Relaxed structures from a DFT study of these cases, among others:
- the reaction NH2(surface) + HBr(g) → Br(surface) + NH3(g) on GaN(0001), with NH2 on three in four of the top Ga atoms and NH3 on the rest, after replacing 1.0 NH2 per nm² by Br
- the reaction NH2(surface) + 1/2 Br2(g) → Br(surface) + 1/2 N2(g) + H2(g) on GaN(0001), with NH2 on three in four of the top Ga atoms and NH3 on the rest, after replacing 1.0 NH2 per nm² by Br
- the reaction NH2(surface) + HBr(g) → Br(surface) + NH3(g) on GaN(0001), with NH2 on three in four of the top Ga atoms and NH3 on the rest, after replacing 2.9 NH2 per nm² by Br
- the reaction NH2(surface) + 1/2 Br2(g) → Br(surface) + 1/2 N2(g) + H2(g) on GaN(0001), with NH2 on three in four of the top Ga atoms and NH3 on the rest, after replacing 2.9 NH2 per nm² by Br
- the removal of one surface atom as GaBr3(g) on GaN(0001), with NH2 on three in four of the top Ga atoms and NH3 on the rest, after replacing 2.9 NH2 per nm² by Br
- the reaction NH2(surface) + HBr(g) → Br(surface) + NH3(g) on GaN(0001), with NH2 on three in four of the top Ga atoms and NH3 on the rest, after replacing 5.7 NH2 per nm² by Br
- the reaction NH2(surface) + 1/2 Br2(g) → Br(surface) + 1/2 N2(g) + H2(g) on GaN(0001), with NH2 on three in four of the top Ga atoms and NH3 on the rest, after replacing 5.7 NH2 per nm² by Br
- the removal of one surface atom as GaBr3(g) on GaN(0001), with NH2 on three in four of the top Ga atoms and NH3 on the rest, after replacing 5.7 NH2 per nm² by Br

They can include metastable forms and reference structures, such as a clean host or a free molecule. Learned potentials proposed many of the starting structures, and made any amorphous part.

The surface at one coverage (BrGa48H34N59), relaxed in r2SCAN+rVV10 with the first 57 atoms held:
142
Lattice="11.0056 0 0 -5.5028 9.5311 0 0 0 31" pbc="T T F"
H 1.828 0.011 2
H -0.904 1.588 2
H 1.828 3.165 2
H 7.331 3.188 2
H 4.598 4.766 2
H 7.33 6.342 2
H 1.828 6.365 2
H -0.904 7.942 2
H 1.828 9.52 2
N 7.339 0.003 3.02
N 4.586 1.588 2.954
N 10.085 1.588 3.02
N 1.836 3.18 3.02
N 7.339 3.174 3.02
N -0.917 4.766 2.954
N 4.582 4.766 3.02
N -3.667 6.357 3.02
N 1.836 6.351 3.02
N -0.921 7.943 3.02
N 4.586 7.943 2.954
N -3.667 9.528 3.02
Ga 3.708 0.068 3.603
Ga 0.917 1.588 3.64
Ga 6.342 1.589 3.604
Ga 3.708 3.109 3.603
Ga -1.795 3.245 3.604
Ga 0.839 4.766 3.603
Ga 6.42 4.766 3.64
Ga -1.795 6.286 3.603
Ga 3.708 6.422 3.603
Ga 0.917 7.943 3.64
Ga 6.342 7.943 3.603
Ga 3.708 9.463 3.604
N 3.668 0 5.56
N 9.171 0 5.56
N 0.917 1.589 5.56
N 6.42 1.589 5.56
N -1.834 3.177 5.56
N 3.668 3.177 5.56
N 0.917 4.766 5.56
N 6.42 4.766 5.56
N -1.834 6.354 5.56
N 3.668 6.354 5.56
N -4.586 7.943 5.56
N 0.917 7.943 5.56
Ga 1.834 0 6.198
Ga 7.337 0 6.198
Ga -0.917 1.589 6.198
Ga 4.586 1.589 6.198
Ga 1.834 3.177 6.198
Ga 7.337 3.177 6.198
Ga -0.917 4.766 6.198
Ga 4.586 4.766 6.198
Ga -3.669 6.354 6.198
Ga 1.834 6.354 6.198
Ga -0.917 7.943 6.198
Ga 4.586 7.943 6.198
N -0.912 1.588 8.139
N 4.587 1.588 8.147
N 1.831 3.172 8.138
N 7.338 3.182 8.135
N -0.92 4.768 8.142
N 4.59 4.761 8.136
N 1.833 6.359 8.133
N 7.332 6.351 8.141
N -0.915 7.943 8.141
N 4.587 7.942 8.144
N 1.833 9.528 8.135
N 1.833 0.004 8.152
Ga 9.167 0.003 8.783
Ga 0.911 1.595 8.801
Ga 6.43 1.591 8.783
Ga 3.664 3.18 8.785
Ga 9.17 3.173 8.784
Ga 0.921 4.769 8.776
Ga 6.419 4.762 8.803
Ga 3.666 6.346 8.778
Ga -1.84 6.358 8.788
Ga 0.919 7.943 8.799
Ga 6.42 7.937 8.784
Ga -1.827 9.528 8.785
N 9.167 0.004 10.719
N 6.434 1.594 10.72
N -1.831 3.171 10.724
N 3.659 3.178 10.726
N 0.924 4.768 10.708
N 6.418 4.762 10.735
N 3.668 6.343 10.712
N -1.847 6.359 10.731
N -4.585 7.944 10.749
N 0.917 7.943 10.73
N 0.911 1.592 10.759
N -1.828 9.527 10.752
Ga 1.836 0.006 11.307
Ga 4.6 1.603 11.303
Ga -0.91 4.767 11.289
Ga 4.565 7.94 11.3
Ga 10.073 1.589 11.416
Ga 1.831 3.191 11.41
Ga 7.345 3.188 11.401
Ga 4.587 4.761 11.398
Ga 7.327 6.34 11.417
Ga 1.836 6.357 11.391
Ga -0.901 7.921 11.412
Ga 1.826 9.526 11.398
N 7.234 0.073 13.305
N 9.928 1.492 13.309
N 4.744 1.673 13.288
N 1.752 3.338 13.311
N 7.477 3.292 13.309
N 4.623 4.639 13.305
N -0.862 4.799 13.275
N 7.13 6.295 13.304
N 1.934 6.415 13.298
N -0.801 7.768 13.308
N 4.457 7.88 13.286
H 5.624 1.182 13.546
H 3.578 7.367 13.521
H 8.108 0.509 13.61
H 4.767 2.677 13.553
H -1.713 4.336 13.619
H -0.005 4.308 13.579
H 5.406 5.23 13.598
H 1.883 5.457 13.643
H -0.827 5.79 13.568
H 1.061 6.825 13.629
H 5.274 7.379 13.647
H 3.954 1.22 13.745
H 9.485 2.307 13.714
H 7.508 2.361 13.713
H 1.474 2.455 13.722
H 2.679 3.508 13.694
H 6.62 3.691 13.683
H 3.814 5.097 13.713
H 7.546 5.466 13.713
H -1.705 7.928 13.736
H -0.204 8.498 13.69
H 1.78 8.668 13.697
H 4.425 8.832 13.661
Br 1.843 0.001 13.785
H -0.195 1.367 13.787
H -3.498 7.096 13.792

The surface at one coverage (Br3Ga48H30N57), relaxed in r2SCAN+rVV10 with the first 57 atoms held:
138
Lattice="11.0056 0 0 -5.5028 9.5311 0 0 0 31" pbc="T T F"
H 1.828 0.011 2
H -0.904 1.588 2
H 1.828 3.165 2
H 7.331 3.188 2
H 4.598 4.766 2
H 7.33 6.342 2
H 1.828 6.365 2
H -0.904 7.942 2
H 1.828 9.52 2
N 7.339 0.003 3.02
N 4.586 1.588 2.954
N 10.085 1.588 3.02
N 1.836 3.18 3.02
N 7.339 3.174 3.02
N -0.917 4.766 2.954
N 4.582 4.766 3.02
N -3.667 6.357 3.02
N 1.836 6.351 3.02
N -0.921 7.943 3.02
N 4.586 7.943 2.954
N -3.667 9.528 3.02
Ga 3.708 0.068 3.603
Ga 0.917 1.588 3.64
Ga 6.342 1.589 3.604
Ga 3.708 3.109 3.603
Ga -1.795 3.245 3.604
Ga 0.839 4.766 3.603
Ga 6.42 4.766 3.64
Ga -1.795 6.286 3.603
Ga 3.708 6.422 3.603
Ga 0.917 7.943 3.64
Ga 6.342 7.943 3.603
Ga 3.708 9.463 3.604
N 3.668 0 5.56
N 9.171 0 5.56
N 0.917 1.589 5.56
N 6.42 1.589 5.56
N -1.834 3.177 5.56
N 3.668 3.177 5.56
N 0.917 4.766 5.56
N 6.42 4.766 5.56
N -1.834 6.354 5.56
N 3.668 6.354 5.56
N -4.586 7.943 5.56
N 0.917 7.943 5.56
Ga 1.834 0 6.198
Ga 7.337 0 6.198
Ga -0.917 1.589 6.198
Ga 4.586 1.589 6.198
Ga 1.834 3.177 6.198
Ga 7.337 3.177 6.198
Ga -0.917 4.766 6.198
Ga 4.586 4.766 6.198
Ga -3.669 6.354 6.198
Ga 1.834 6.354 6.198
Ga -0.917 7.943 6.198
Ga 4.586 7.943 6.198
N 1.832 0.004 8.14
N -0.914 1.59 8.148
N 4.587 1.586 8.139
N 1.833 3.173 8.133
N 7.336 3.182 8.148
N -0.921 4.765 8.145
N 4.591 4.763 8.134
N 1.834 6.357 8.129
N 7.332 6.355 8.148
N -0.914 7.937 8.134
N 4.586 7.945 8.146
N 1.833 9.529 8.136
Ga 9.164 0.001 8.786
Ga 0.925 1.592 8.801
Ga 6.419 1.583 8.783
Ga -1.833 3.178 8.786
Ga 3.666 3.177 8.785
Ga 0.924 4.766 8.78
Ga 6.412 4.768 8.797
Ga 3.666 6.346 8.779
Ga -1.834 6.358 8.786
Ga 0.918 7.94 8.797
Ga -4.585 7.952 8.791
Ga -1.831 9.524 8.784
N 9.163 0.004 10.741
N 0.92 1.593 10.744
N 6.423 1.587 10.729
N 3.665 3.18 10.712
N 0.921 4.766 10.705
N 3.668 6.344 10.708
N -1.842 6.352 10.738
N 0.919 7.94 10.718
N -1.827 9.519 10.712
N 9.171 3.175 10.759
N 6.415 4.768 10.755
N -4.586 7.954 10.752
Ga -0.906 1.578 11.34
Ga 4.575 1.589 11.315
Ga -0.897 4.774 11.331
Ga -3.671 6.361 11.34
Ga 4.572 7.931 11.313
Ga 1.86 0.019 11.423
Ga 1.838 3.186 11.417
Ga 7.325 3.17 11.352
Ga 4.566 4.763 11.422
Ga 1.832 6.358 11.383
Ga -0.903 7.942 11.413
Ga 1.81 9.519 11.423
N 2.072 0.172 13.295
N 4.5 1.565 13.28
N 1.794 3.382 13.3
N 4.449 4.655 13.306
N -0.744 4.838 13.299
N 1.949 6.433 13.287
N -0.744 7.782 13.289
N 4.399 7.851 13.286
N 1.616 9.487 13.3
H 3.601 1.07 13.516
H 0.145 4.355 13.546
H 3.498 7.338 13.482
H 5.317 1.06 13.639
H 4.499 2.528 13.632
H 2.736 3.634 13.604
H -0.702 5.843 13.555
H 1.083 6.856 13.622
H -0.111 8.511 13.618
H 1.231 0.552 13.717
Br 7.258 3.143 13.732
H 3.871 5.383 13.706
H 1.921 5.482 13.651
H 5.185 7.35 13.703
H 1.942 8.617 13.705
H -3.33 8.786 13.715
H 4.364 8.788 13.692
H 7.629 0.703 13.755
Br -0.851 1.555 13.764
H 1.561 2.522 13.778
H -1.527 4.394 13.776
H 5.355 4.722 13.752
Br -3.659 6.453 13.766
H -1.611 7.875 13.799

The surface at one coverage (Br3Ga48H30N57), relaxed in r2SCAN+rVV10 with the first 57 atoms held:
138
Lattice="11.0056 0 0 -5.5028 9.5311 0 0 0 31" pbc="T T F"
H 1.828 0.011 2
H -0.904 1.588 2
H 1.828 3.165 2
H 7.331 3.188 2
H 4.598 4.766 2
H 7.33 6.342 2
H 1.828 6.365 2
H -0.904 7.942 2
H 1.828 9.52 2
N 7.339 0.003 3.02
N 4.586 1.588 2.954
N 10.085 1.588 3.02
N 1.836 3.18 3.02
N 7.339 3.174 3.02
N -0.917 4.766 2.954
N 4.582 4.766 3.02
N -3.667 6.357 3.02
N 1.836 6.351 3.02
N -0.921 7.943 3.02
N 4.586 7.943 2.954
N -3.667 9.528 3.02
Ga 3.708 0.068 3.603
Ga 0.917 1.588 3.64
Ga 6.342 1.589 3.604
Ga 3.708 3.109 3.603
Ga -1.795 3.245 3.604
Ga 0.839 4.766 3.603
Ga 6.42 4.766 3.64
Ga -1.795 6.286 3.603
Ga 3.708 6.422 3.603
Ga 0.917 7.943 3.64
Ga 6.342 7.943 3.603
Ga 3.708 9.463 3.604
N 3.668 0 5.56
N 9.171 0 5.56
N 0.917 1.589 5.56
N 6.42 1.589 5.56
N -1.834 3.177 5.56
N 3.668 3.177 5.56
N 0.917 4.766 5.56
N 6.42 4.766 5.56
N -1.834 6.354 5.56
N 3.668 6.354 5.56
N -4.586 7.943 5.56
N 0.917 7.943 5.56
Ga 1.834 0 6.198
Ga 7.337 0 6.198
Ga -0.917 1.589 6.198
Ga 4.586 1.589 6.198
Ga 1.834 3.177 6.198
Ga 7.337 3.177 6.198
Ga -0.917 4.766 6.198
Ga 4.586 4.766 6.198
Ga -3.669 6.354 6.198
Ga 1.834 6.354 6.198
Ga -0.917 7.943 6.198
Ga 4.586 7.943 6.198
N 7.335 0.008 8.146
N -0.911 1.591 8.142
N 4.588 1.586 8.149
N 1.842 3.171 8.136
N 7.329 3.182 8.145
N -0.918 4.764 8.139
N 4.583 4.765 8.144
N 7.333 6.345 8.137
N 1.831 6.358 8.14
N -0.911 7.943 8.136
N 4.58 7.944 8.136
N -3.661 9.529 8.139
Ga 0.925 4.764 8.748
Ga 0.929 1.586 8.779
Ga 6.414 1.6 8.806
Ga 3.676 3.176 8.799
Ga 9.162 3.178 8.776
Ga 6.41 4.768 8.814
Ga -1.84 6.358 8.776
Ga 3.662 6.357 8.842
Ga 0.92 7.941 8.764
Ga 6.414 7.936 8.779
Ga -1.825 9.527 8.797
Ga 3.674 9.529 8.773
N 9.184 0.012 10.735
N 0.937 1.577 10.722
N -1.836 3.179 10.718
N 0.892 4.684 10.695
N -1.834 6.357 10.71
N 3.651 6.371 10.743
N -4.581 7.94 10.71
N 0.898 8.023 10.719
N -1.812 9.513 10.74
N 6.419 1.607 10.766
N 3.678 3.171 10.75
N 6.411 4.763 10.766
H 1.482 5.459 11.008
H 1.512 7.264 11.03
Ga 7.361 0.048 11.332
Ga -0.902 1.603 11.315
Ga -0.939 4.774 11.308
Ga 4.534 4.818 11.328
Ga 4.568 7.905 11.329
Ga -3.657 9.509 11.32
Ga 1.859 3.14 11.406
Ga 7.333 3.199 11.444
Ga 7.334 6.352 11.397
Ga -0.928 7.924 11.424
Ga 4.575 1.585 11.451
N 4.309 1.476 13.325
N -0.727 1.672 13.268
N 1.608 3.269 13.293
N 7.551 3.261 13.334
N -0.935 4.785 13.283
N -3.608 6.538 13.287
N -0.831 7.653 13.307
N 4.793 8.03 13.295
N -3.718 9.461 13.286
H 0.006 2.392 13.441
H 5.493 7.321 13.527
H -3.513 8.471 13.509
H 2.566 0.522 13.615
H 1.992 4.161 13.598
H -1.808 4.309 13.586
H -0.116 4.288 13.646
H -0.909 5.786 13.569
H -2.66 6.558 13.643
H 0.11 7.86 13.629
H 4.973 0.83 13.742
H 9.419 1.977 13.72
H 7.368 2.344 13.735
H 6.817 3.84 13.733
H 4.495 2.372 13.768
H 2.216 2.602 13.766
Br 4.468 4.868 13.776
H 6.896 5.83 13.808
H 3.934 7.749 13.756
H -1.414 8.289 13.841
Br 1.96 9.408 13.751
Ga 0.025 0.102 14.073
Br -0.018 0.157 16.363

The surface at one coverage (Br6Ga48H24N54), relaxed in r2SCAN+rVV10 with the first 57 atoms held:
132
Lattice="11.0056 0 0 -5.5028 9.5311 0 0 0 31" pbc="T T F"
H 1.828 0.011 2
H -0.904 1.588 2
H 1.828 3.165 2
H 7.331 3.188 2
H 4.598 4.766 2
H 7.33 6.342 2
H 1.828 6.365 2
H -0.904 7.942 2
H 1.828 9.52 2
N 7.339 0.003 3.02
N 4.586 1.588 2.954
N 10.085 1.588 3.02
N 1.836 3.18 3.02
N 7.339 3.174 3.02
N -0.917 4.766 2.954
N 4.582 4.766 3.02
N -3.667 6.357 3.02
N 1.836 6.351 3.02
N -0.921 7.943 3.02
N 4.586 7.943 2.954
N -3.667 9.528 3.02
Ga 3.708 0.068 3.603
Ga 0.917 1.588 3.64
Ga 6.342 1.589 3.604
Ga 3.708 3.109 3.603
Ga -1.795 3.245 3.604
Ga 0.839 4.766 3.603
Ga 6.42 4.766 3.64
Ga -1.795 6.286 3.603
Ga 3.708 6.422 3.603
Ga 0.917 7.943 3.64
Ga 6.342 7.943 3.603
Ga 3.708 9.463 3.604
N 3.668 0 5.56
N 9.171 0 5.56
N 0.917 1.589 5.56
N 6.42 1.589 5.56
N -1.834 3.177 5.56
N 3.668 3.177 5.56
N 0.917 4.766 5.56
N 6.42 4.766 5.56
N -1.834 6.354 5.56
N 3.668 6.354 5.56
N -4.586 7.943 5.56
N 0.917 7.943 5.56
Ga 1.834 0 6.198
Ga 7.337 0 6.198
Ga -0.917 1.589 6.198
Ga 4.586 1.589 6.198
Ga 1.834 3.177 6.198
Ga 7.337 3.177 6.198
Ga -0.917 4.766 6.198
Ga 4.586 4.766 6.198
Ga -3.669 6.354 6.198
Ga 1.834 6.354 6.198
Ga -0.917 7.943 6.198
Ga 4.586 7.943 6.198
N 1.842 0.005 8.149
N 7.338 0 8.13
N -0.908 1.594 8.134
N 1.834 3.177 8.141
N 7.322 3.181 8.139
N -0.923 4.769 8.136
N 4.585 4.76 8.145
N 1.835 6.354 8.134
N -0.915 7.94 8.14
N 4.596 7.946 8.137
N 4.582 1.585 8.156
N 7.332 6.347 8.15
Ga 3.665 6.358 8.745
Ga 9.168 0.005 8.763
Ga 0.922 1.593 8.794
Ga 6.421 1.581 8.798
Ga 3.663 3.172 8.802
Ga 9.159 3.178 8.764
Ga 0.916 4.771 8.758
Ga 6.412 4.761 8.807
Ga -1.833 6.361 8.785
Ga -4.577 7.947 8.783
Ga 0.924 7.94 8.836
Ga -1.823 9.52 8.812
N 9.18 0.014 10.698
N 0.919 1.599 10.737
N 6.425 1.587 10.745
N 9.14 3.173 10.692
N 0.851 4.708 10.698
N -1.843 6.361 10.744
N 3.756 6.381 10.691
N 0.94 7.939 10.72
N -4.565 7.956 10.742
N 3.654 3.172 10.76
N 6.392 4.774 10.765
N -1.829 9.51 10.784
H 1.209 5.613 11.019
H 2.791 6.516 11.01
Ga -0.925 1.603 11.324
Ga -0.981 4.747 11.328
Ga 4.615 7.996 11.334
Ga 1.829 9.478 11.33
Ga 1.844 0.017 11.387
Ga 4.598 1.577 11.382
Ga 7.318 3.167 11.418
Ga 4.559 4.755 11.399
Ga -3.671 6.359 11.376
Ga -0.822 7.911 11.374
Ga 1.824 3.175 11.452
N 9.893 1.642 13.264
N 7.518 3.121 13.303
N 1.489 3.305 13.306
N -0.908 4.597 13.282
N 4.475 8.006 13.28
N 1.999 9.45 13.3
H 9.101 2.306 13.442
H -0.048 4.021 13.495
H 3.913 7.193 13.547
H 1.579 8.555 13.566
Br 1.665 0.091 13.743
H 6.828 0.576 13.695
Br 4.648 1.6 13.743
H -0.257 1.995 13.688
H 6.806 2.52 13.708
H 7.267 4.035 13.678
H 1.995 4.111 13.664
H -1.75 4.158 13.654
Br 4.218 4.941 13.736
H -0.813 5.524 13.706
Br 7.357 6.307 13.734
H 5.395 7.788 13.666
H 1.899 2.517 13.8
Br -0.56 7.709 13.757
Ga 9.256 0.051 14.099
Br 9.294 0.059 16.379

The surface at one coverage (Br6Ga48H24N54), relaxed in r2SCAN+rVV10 with the first 57 atoms held:
132
Lattice="11.0056 0 0 -5.5028 9.5311 0 0 0 31" pbc="T T F"
H 1.828 0.011 2
H -0.904 1.588 2
H 1.828 3.165 2
H 7.331 3.188 2
H 4.598 4.766 2
H 7.33 6.342 2
H 1.828 6.365 2
H -0.904 7.942 2
H 1.828 9.52 2
N 7.339 0.003 3.02
N 4.586 1.588 2.954
N 10.085 1.588 3.02
N 1.836 3.18 3.02
N 7.339 3.174 3.02
N -0.917 4.766 2.954
N 4.582 4.766 3.02
N -3.667 6.357 3.02
N 1.836 6.351 3.02
N -0.921 7.943 3.02
N 4.586 7.943 2.954
N -3.667 9.528 3.02
Ga 3.708 0.068 3.603
Ga 0.917 1.588 3.64
Ga 6.342 1.589 3.604
Ga 3.708 3.109 3.603
Ga -1.795 3.245 3.604
Ga 0.839 4.766 3.603
Ga 6.42 4.766 3.64
Ga -1.795 6.286 3.603
Ga 3.708 6.422 3.603
Ga 0.917 7.943 3.64
Ga 6.342 7.943 3.603
Ga 3.708 9.463 3.604
N 3.668 0 5.56
N 9.171 0 5.56
N 0.917 1.589 5.56
N 6.42 1.589 5.56
N -1.834 3.177 5.56
N 3.668 3.177 5.56
N 0.917 4.766 5.56
N 6.42 4.766 5.56
N -1.834 6.354 5.56
N 3.668 6.354 5.56
N -4.586 7.943 5.56
N 0.917 7.943 5.56
Ga 1.834 0 6.198
Ga 7.337 0 6.198
Ga -0.917 1.589 6.198
Ga 4.586 1.589 6.198
Ga 1.834 3.177 6.198
Ga 7.337 3.177 6.198
Ga -0.917 4.766 6.198
Ga 4.586 4.766 6.198
Ga -3.669 6.354 6.198
Ga 1.834 6.354 6.198
Ga -0.917 7.943 6.198
Ga 4.586 7.943 6.198
N 1.834 0.006 8.135
N -0.919 1.597 8.148
N 4.593 1.595 8.145
N 1.839 3.171 8.145
N -0.916 4.766 8.144
N 4.584 4.767 8.147
N 7.332 6.343 8.137
N 1.835 6.351 8.139
N -0.919 7.939 8.128
N 4.588 7.95 8.136
N 1.833 9.525 8.137
N 7.331 3.178 8.151
Ga 3.678 0.002 8.781
Ga 9.163 0.002 8.779
Ga 0.916 1.587 8.786
Ga 6.423 1.576 8.808
Ga 3.675 3.173 8.802
Ga 9.164 3.187 8.79
Ga 0.924 4.767 8.762
Ga 6.413 4.764 8.805
Ga -1.837 6.36 8.779
Ga 3.664 6.365 8.757
Ga -4.578 7.94 8.77
Ga 0.912 7.933 8.833
N 3.668 0.012 10.708
N 9.168 0.013 10.733
N 0.904 1.589 10.736
N 0.877 4.676 10.717
N -1.847 6.361 10.721
N 3.759 6.397 10.707
N -4.565 7.945 10.7
N 0.905 7.92 10.719
N 6.44 1.576 10.763
N 3.673 3.178 10.762
N 9.156 3.2 10.754
N 6.396 4.768 10.757
H 2.799 6.526 11.042
H 1.252 5.565 11.061
Ga 10.07 1.606 11.349
Ga -0.874 7.94 11.316
Ga 1.81 9.44 11.332
Ga -3.646 9.529 11.324
Ga 4.603 1.571 11.44
Ga 1.853 3.142 11.399
Ga 7.314 3.176 11.393
Ga -0.95 4.792 11.368
Ga 4.57 4.767 11.4
Ga -3.669 6.358 11.409
Ga 4.64 8.001 11.352
N 4.577 1.357 13.316
N 10.049 1.545 13.301
N -3.585 6.523 13.298
N -1.025 8.111 13.286
N 4.767 8.107 13.299
N -3.707 9.368 13.269
H -3.556 8.351 13.454
H -1.061 9.144 13.499
H 9.08 1.417 13.602
H -2.807 5.945 13.617
H 5.286 7.296 13.624
H 2.543 0.386 13.69
H 5.518 1.452 13.685
H -0.681 2.454 13.673
Br 7.342 3.217 13.746
Br 4.348 5.025 13.728
Br -0.643 5.06 13.699
H 6.629 6.046 13.726
H -1.844 7.632 13.653
H -0.208 7.716 13.739
H 3.829 7.98 13.678
Br 1.861 9.161 13.745
H 4.048 2.099 13.762
Br 1.818 2.934 13.754
Ga 0.094 0.15 14.099
Br 0.118 0.14 16.378

The surface at one coverage (Br9Ga48H18N51), relaxed in r2SCAN+rVV10 with the first 57 atoms held:
126
Lattice="11.0056 0 0 -5.5028 9.5311 0 0 0 31" pbc="T T F"
H 1.828 0.011 2
H -0.904 1.588 2
H 1.828 3.165 2
H 7.331 3.188 2
H 4.598 4.766 2
H 7.33 6.342 2
H 1.828 6.365 2
H -0.904 7.942 2
H 1.828 9.52 2
N 7.339 0.003 3.02
N 4.586 1.588 2.954
N 10.085 1.588 3.02
N 1.836 3.18 3.02
N 7.339 3.174 3.02
N -0.917 4.766 2.954
N 4.582 4.766 3.02
N -3.667 6.357 3.02
N 1.836 6.351 3.02
N -0.921 7.943 3.02
N 4.586 7.943 2.954
N -3.667 9.528 3.02
Ga 3.708 0.068 3.603
Ga 0.917 1.588 3.64
Ga 6.342 1.589 3.604
Ga 3.708 3.109 3.603
Ga -1.795 3.245 3.604
Ga 0.839 4.766 3.603
Ga 6.42 4.766 3.64
Ga -1.795 6.286 3.603
Ga 3.708 6.422 3.603
Ga 0.917 7.943 3.64
Ga 6.342 7.943 3.603
Ga 3.708 9.463 3.604
N 3.668 0 5.56
N 9.171 0 5.56
N 0.917 1.589 5.56
N 6.42 1.589 5.56
N -1.834 3.177 5.56
N 3.668 3.177 5.56
N 0.917 4.766 5.56
N 6.42 4.766 5.56
N -1.834 6.354 5.56
N 3.668 6.354 5.56
N -4.586 7.943 5.56
N 0.917 7.943 5.56
Ga 1.834 0 6.198
Ga 7.337 0 6.198
Ga -0.917 1.589 6.198
Ga 4.586 1.589 6.198
Ga 1.834 3.177 6.198
Ga 7.337 3.177 6.198
Ga -0.917 4.766 6.198
Ga 4.586 4.766 6.198
Ga -3.669 6.354 6.198
Ga 1.834 6.354 6.198
Ga -0.917 7.943 6.198
Ga 4.586 7.943 6.198
N -0.895 1.618 8.13
N 1.851 3.177 8.142
N -0.925 4.777 8.14
N 4.597 4.756 8.134
N 1.827 6.347 8.117
N -0.929 7.949 8.134
N 4.589 7.944 8.124
N 1.838 9.528 8.122
N 4.595 1.58 8.166
N 7.329 3.16 8.162
N 7.321 6.362 8.16
N -3.684 9.519 8.167
Ga 9.188 0.018 8.719
Ga 3.66 6.354 8.716
Ga 0.919 7.933 8.721
Ga 0.935 1.602 8.805
Ga 6.43 1.554 8.828
Ga -1.832 3.193 8.79
Ga 3.678 3.176 8.803
Ga 0.917 4.767 8.834
Ga 6.424 4.761 8.802
Ga -1.843 6.359 8.791
Ga 6.387 7.937 8.85
Ga -1.846 9.53 8.8
N 9.216 0.06 10.613
N 3.717 6.339 10.63
N 0.872 7.98 10.637
N 0.912 4.769 10.722
N -1.857 6.369 10.743
N 6.452 1.476 10.819
N 0.947 1.602 10.767
N 3.7 3.169 10.77
N 9.159 3.195 10.754
N 6.434 4.741 10.75
N 6.315 7.921 10.847
N -1.865 9.528 10.762
H 2.762 6.147 10.948
H 1.19 7.056 10.95
Ga -0.902 1.607 11.279
Ga -0.864 4.797 11.337
Ga 4.594 1.563 11.393
Ga 7.332 3.137 11.381
Ga 1.832 3.264 11.378
Ga 4.608 4.772 11.372
Ga 7.319 6.342 11.449
Ga -0.94 7.946 11.353
Ga 4.41 7.965 11.441
Ga 1.959 9.39 11.415
Ga -3.708 9.518 11.425
N 2.978 8.362 12.84
H 2.479 7.486 13.022
N -0.909 4.745 13.316
N 4.533 1.626 13.376
Br 4.389 5.413 13.595
Br -0.272 7.993 13.615
H 3.681 1.149 13.704
Br 10.043 1.505 13.736
H 4.505 2.587 13.716
Br 7.156 3.017 13.703
Br 1.865 3.344 13.75
H -1.729 4.254 13.675
H -0.06 4.293 13.674
H -0.947 5.692 13.691
Br -3.611 9.474 13.745
H 5.332 1.174 13.819
Br -3.456 6.31 13.75
Ga 3.345 9.044 14.595
Br 7.117 0.266 15.926
Br 4.84 8.002 15.971
